Task: estimate the r2SCAN meta-GGA result for the strontium hafnium titanium oxide Sr3HfTiO7 (space group I4mm) (+1.5% biaxial strain in the (110) plane).
Answer: unit-cell parameter a 4.028 angstrom, lattice constant c 20.89 angstrom, D_calc 5.893 g/cc, mean nearest-neighbour distance 2.152 angstrom, minimum first-shell coordination distance d_min of Ti 1.938 angstrom and largest Ti–ligand distance in the first coordination shell 2.015 angstrom

Task: estimate the r²SCAN-L result for the zirconium iridium silicide Zr3Ir2Si4 (space group C2/m).
Answer: E_f -0.85 eV atom⁻¹

Task: estimate the r2SCAN meta-GGA result for Rb4ZnCdGeSn (space group Cm) (Cm order with 67% unlike pairs).
Answer: D_calc 3.835 g/cc, mean nearest-neighbour distance 3.132 angstrom, unit-cell parameter a 15.75 angstrom, b 11.19 angstrom, lattice constant c 10.54 angstrom and conventional unit-cell parameter β 96.22 degrees

Q: What does PET-OMat-S (machine-learned potential) give for the calcium cobalt germanide CaCo2Ge2 (space group I4/mmm)?
A: The atomic volume is 16.4 A^3/atom.